Computed values

At the r2SCAN+SOC level, Pb_Sn (4-fold site) in Sn3GaRh4La2 (space group C222, No. 21) (substitution level 1/9) shows a density of states within about 0.4 eV of the Fermi level of 0.660 states/eV per atom.
According to DFT-LDA, the (0001) face of PtRh3 (space group P6_3/mmc, No. 194) (6.6-Å-thick slab) (remark: doubtful: it includes the strain energy of another functional's geometry) has a surface energy of 2.35 J/m².
According to HSE06 hybrid DFT, Bi substituting for As in GeAs2Te4 (space group R-3m) (12.5% Bi) has a theoretical widest gap near the Fermi level of 0.522 eV and a theoretical gap between filled and empty levels of 0.522 eV.
According to HSE06 hybrid DFT, the (010) face of Au2Sr2Sb (space group Immm, No. 71) (9.9-Å-thick slab) has a theoretical band gap of 0.00 eV.